DFT results

Formula; Case; Functional; Remark; Result
gaseous BH2(NiPr2); name: (diisopropylamino)borane; ωB97M-V//ωB97X-D3(BJ); -; cation relaxation energy (E_relaxed − E_neutral geometry) -0.42 eV
gaseous TiCl3(dmp); name: trichloro(3-dimethylaminopropyl)titanium; ωB97M-V//ωB97X-D3(BJ); the ion is at best metastable; cation relaxation energy (E_relaxed − E_neutral geometry) -1.23 eV
gaseous FeCpMe(CO)2; name: dicarbonyl(cyclopentadienyl)(methyl)iron; ωB97M-V//ωB97X-D3(BJ); -; cation relaxation energy (E_relaxed − E_neutral geometry) -0.31 eV
gaseous Si(OMe)3(acac); name: (acetylacetonato)trimethoxysilane; ωB97M-V//ωB97X-D3(BJ); -; "cation relaxation energy (E_relaxed − E_neutral geometry) -0.95 eV; change in anion energy upon geometry optimization from the neutral structure -0.52 eV"
gaseous Cr(CO)5(PH3); name: pentacarbonyl(phosphine)chromium; ωB97M-V//ωB97X-D3(BJ); -; cation relaxation energy (E_relaxed − E_neutral geometry) -0.46 eV
gaseous NbCl4(OtBu); name: (tert-butoxo)tetrachloroniobium; ωB97M-V//ωB97X-D3(BJ); the ion is at best metastable; cation relaxation energy (E_relaxed − E_neutral geometry) -1.03 eV
gaseous Ru(CO)4(py); name: tetracarbonyl(pyridine)ruthenium; ωB97M-V//ωB97X-D3(BJ); -; "cation relaxation energy (E_relaxed − E_neutral geometry) -1.02 eV; energy change of the anion on relaxation from the neutral geometry (anion consists of weakly bound fragments) -0.50 eV"
gaseous Ni(dmae)2; name: bis(2-dimethylaminoethoxo)nickel; ωB97M-V//ωB97X-D3(BJ); -; cation relaxation energy (E_relaxed − E_neutral geometry) -0.34 eV
gaseous La(OAc)3; name: tris(acetato)lanthanum; ωB97M-V//ωB97X-D3(BJ); -; E(cation, rearranged minimum) − E(cation, neutral geometry) -1.05 eV